{"compound": "CdPbSe2", "space_group": "P3m1", "method": "PBEsol", "electron band mass [m₀]": 0.21}
{"compound": "BaKTeF", "space_group": "P4/nmm", "method": "PBEsol", "electron band mass [m₀]": 0.59}
{"compound": "Cd6MgZnS6Se2", "space_group": "Fmm2", "system": "+1.2% biaxial strain in the (010) plane", "method": "PBEsol", "electron band mass [m₀]": 0.12}
{"compound": "As2S2Se", "space_group": "R3m", "system": "under biaxial strain of -1% in the (0001) plane", "method": "LAK", "electron band mass [m₀]": 0.20}
{"compound": "C10H8Br2Cl2P2Pt", "space_group": "P-1", "method": "rVV10", "remark": "doubtful", "electron band mass [m₀]": 1.06}
{"compound": "Cd3Mg3S2Se4", "space_group": "P3m1", "method": "HSE06", "electron band mass [m₀]": 0.19}
{"compound": "hcp Ar", "space_group": "P63/mmc", "measured": "Ar (solid, Fm-3m): electron mass 0.5 m_e (from Wannier series of Xe impurity, impurity exciton spectra)", "method": "MS1", "electron band mass [m₀]": 0.62}
{"compound": "Mg4Hg2SeTe5", "space_group": "Cm", "method": "PBEsol", "electron band mass [m₀]": 0.09}
{"compound": "Rb2MgCdF6", "space_group": "Fm-3m", "method": "HLE16", "electron band mass [m₀]": 0.82}
{"compound": "TiLa2GeO7", "space_group": "Cmc21", "system": "under +3% shear between [001] and [100]", "method": "r2SCAN", "remark": "doubtful", "electron band mass [m₀]": 2.73}
{"compound": "RbB3S5", "space_group": "P1", "method": "PBEsol", "electron band mass [m₀]": 1.05}
{"compound": "C3H3BrN2O3", "space_group": "P21/m", "method": "LDA", "electron band mass [m₀]": 3.57}